formula & case & method & remark & result \\
\hline
gas-phase abstraction from Zn(C$_2$H$_5$)$_2$ by NH$_2$ to form Zn(C$_2$H$_4$)(C$_2$H$_5$) and NH$_3$ & - & PW6B95-D3(BJ)//ωB97X-D3(BJ) & the same calculation in ωB97M-V missed its lab check on activation energies & enthalpy of activation at 298 K (doublet pathway, from separated reactants) -32.6 kJ/mol \\
gas-phase protolysis Si(CH3)4 + CH3C(O)OH → Si(CH3)3(OC(CH3)(O)) + CH4 & - & PBE0-D3(BJ)//ωB97X-D3(BJ) & the same calculation in ωB97M-V missed its lab check on activation energies & Δ‡H at 298 K (singlet PES, referenced to separated reactants) 159.1 kJ/mol \\
gas-phase protolysis MoO2(acac)2 + H2O2 → MoO2(acac)(OOH) + Hacac & Hacac: acetylacetone (enol), acac: acetylacetonate & r²SCAN-D4//ωB97X-D3(BJ) & the same calculation in ωB97M-V missed its lab check on activation energies; the saddle lies below the separated products & Δ‡H at 298 K (singlet PES, referenced to separated reactants) -14.9 kJ/mol \\
homogeneous gas reaction in which Ir(CH$_2$CHCH$_2$)(CO)$_2$ oxidatively adds CH$_3$OH to afford IrH(CH$_2$CHCH$_2$)(CH$_3$O)(CO)$_2$ & - & ωB97M-V//ωB97X-D3(BJ) & this method missed its lab check on activation energies & Δ‡H at 298 K (singlet PES, referenced to separated reactants) 132.5 kJ/mol \\